rhombohedral ordered In0.8Ga0.2As0.2P0.8 (R3m)
functional: BEEF-vdW
remark: doubtful: it includes the strain energy of another functional's geometry
formation energy from the elements: -0.22 eV per atom

trigonal CsGeSb (P3m1)
functional: LDA
formation energy from the elements: -0.30 eV per atom

trigonal ordered Ge0.2Si0.8C (P3m1)
functional: PET-MAD-S 1.6 (machine-learned potential)
formation energy from the elements: -0.19 eV per atom

Mg2Sc2Ag3 (R-3m)
functional: HSE06
remark: doubtful: it includes the strain energy of another functional's geometry
formation energy from the elements: -0.17 eV per atom

tetragonal ordered Mg0.5Zn0.5SnSe2 (P-42m)
functional: HSE06
formation energy from the elements: -0.55 eV per atom

trigonal RbPbSbBr6 (P312)
functional: LDA
remark: doubtful: it relaxed to a cell whose proportions differ from the given one's by over 8%
formation energy from the elements: -1.25 eV per atom

zircon-type LuVO4
functional: LDA
remark: doubtful: it includes the strain energy of another functional's geometry
formation energy from the elements: -3.29 eV per atom

WHfVO6 (P312)
functional: rMS-RPBEl
remark: not the ground state
formation energy from the elements: -2.35 eV per atom

Zr2NiGe (P21/m)
functional: vdW-DF-C09
remark: doubtful: it includes the strain energy of another functional's geometry
formation energy from the elements: -0.68 eV per atom

trigonal BaSr2Mg6N6 (P-31m)
functional: vdW-DF-cx
remark: doubtful: it includes the strain energy of another functional's geometry
formation energy from the elements: -1.01 eV per atom

rhombohedral ordered In0.4Ga0.4Al0.2As (R3m)
functional: BEEF-vdW
formation energy from the elements: -0.30 eV per atom

orthorhombic WMo2VC4 (Pmm2)
functional: HSE06
remark: doubtful: it includes the strain energy of another functional's geometry
formation energy from the elements: -0.17 eV per atom

monoclinic SiSTe (P21/c)
functional: LDA
remark: doubtful: it includes the strain energy of another functional's geometry
formation energy from the elements: -0.33 eV per atom

ScZr2Ga6 (P6/mmm)
functional: optB88-vdW
remark: doubtful: it includes the strain energy of another functional's geometry
formation energy from the elements: -0.44 eV per atom

AsSb3STe5 (R3m)
functional: optB88-vdW
formation energy from the elements: -0.15 eV per atom

tetragonal Ca3AgIn2 (P4/mmm)
functional: GAM
formation energy from the elements: -0.24 eV per atom

tetragonal Rb2ZnSnTe4 (I-42m)
functional: PBEsol
formation energy from the elements: -0.61 eV per atom

rhombohedral MgHfO3 (R3c)
functional: HSE06
remark: doubtful: it includes the strain energy of another functional's geometry
formation energy from the elements: -3.27 eV per atom

triclinic Hg3Sb2I2 (P-1)
functional: vdW-DF3-opt2
formation energy from the elements: -0.23 eV per atom

orthorhombic La2CuSi (Pmm2)
functional: LDA
remark: doubtful: it includes the strain energy of another functional's geometry
formation energy from the elements: -0.37 eV per atom

tetragonal ScZrV2P2 (I4mm)
functional: PET-OMAD-S (machine-learned potential)
formation energy from the elements: -1.17 eV per atom

monoclinic Cs2CN2 (C2/m)
functional: HSE06
formation energy from the elements: -0.45 eV per atom

rhombohedral Ag2SrSnCl6 (R3)
functional: r²SCAN+SOC
formation energy from the elements: -1.41 eV per atom

orthorhombic RbCa2TaO5 (Immm)
functional: HSE06
formation energy from the elements: -2.84 eV per atom

Zr2GaN (R3m)
functional: r²SCAN
formation energy from the elements: -1.25 eV per atom

trigonal ordered Rb0.5K1.5NaAs (P3m1)
functional: r²SCAN
formation energy from the elements: -0.50 eV per atom

tetragonal HfRh4Zn2Al (P4/mmm)
functional: PET-MAD-S 1.6 (machine-learned potential)
formation energy from the elements: -0.86 eV per atom

SnSiS4 (I-4)
functional: PBEsol
formation energy from the elements: -0.51 eV per atom

monoclinic Ir2PtCuAl2 (C2)
functional: PET-OMat-S (machine-learned potential)
formation energy from the elements: -0.49 eV per atom

tetragonal Cu4Bi (I4/m)
functional: HSE06
formation energy from the elements: 0.12 eV per atom

In3AlP3As (Amm2)
functional: PBEsol
formation energy from the elements: -0.28 eV per atom

Sc2Rh4Cu2B (I4/mmm)
functional: r²SCAN+SOC
formation energy from the elements: -0.74 eV per atom